Calculated properties

1. clean (111) surface of platinum, one impact of a neutral 14.3 eV Xe atom, incidence angle 45° from the surface normal, impact parameters 1.17 and 1.94 Å to two top-layer Pt atoms, slab at 0 K, at peak force on the projectile: RPBE on r2SCAN geometries (remark: not checked against measurements; one trajectory, not a mean) E_pot − E_pot(slab at rest, projectile at ∞) 6.87 eV
2. (2×1)-reconstructed silicon (100) surface with one bromine atom bonded to each dimer atom, one impact of a neutral 25 eV Ar atom, incident along the normal, on a line that passes 0.93 Å from Br 2.1 Å above the top and 0.70 Å from Si at the top, slab at 0 K, at the moment of the greatest force on the projectile: PBEsol on r2SCAN geometries (remark: not checked against measurements; one trajectory, not a mean) E_pot − E_pot(slab at rest, projectile at ∞) 12.30 eV